DFT results

1. Co1 Ni3 Sb4 [Pmma]: DFT-r2SCAN incompressibility 118 GPa
2. Mn2Co5Ir13 [P4/mmm]: DFT-r2SCAN shear modulus G 167 GPa, modulus of elasticity 419 GPa
3. Sr2NdTaO6 [P21/c]: DFT-HSE06 (remark: 4f levels left out) calculated band-gap energy 5.29 eV
4. Mo2 N1 Nb1 Zn1 [P4/nmm]: DFT-PBEsol E_form -0.45 eV per atom